When dissociative electron attachment to gas-phase HOBr yielding H⁻ and BrO is calculated with ωB97M-V//ωB97X-D3(BJ) (remark: not checked against measurements), the thermochemical threshold E_th(0 K) is 3.34 eV. We ran PBE0-D3(BJ)//ωB97X-D3(BJ) on the gas-phase dissociative electron attachment e⁻ + BMe(NMe2)2 → B(NMe2)2 + CH3⁻ (remark: not checked against measurements) and found that its thermochemical threshold E_th(0 K) is 4.20 eV.